Computed values

Formula; System; Method; Remark; ΔEr for forming the adsorbed products from the non-interacting reactants [eV]; Reaction energy from the separated reactants to the separated products [eV]
amorphous HfO2 with 6.7 OH per nm²; "reaction [C4H9S]* + HfCp2Me2 → Me* + [C4H9S]Hf(C5H5)2Me (HfCp2Me2 = bis(cyclopentadienyl)dimethylhafnium) at a full inhibitor layer of butanethiol (bound by BuSH + OH* → C4H9S* + H2O; 3.3 per nm²), less one molecule per cell,, 1.19 nm² cell"; rev-vdW-DF2//r²SCAN+rVV10; "not checked against measurements; one patch of a glass that a learned potential made"; 0.45; 1.36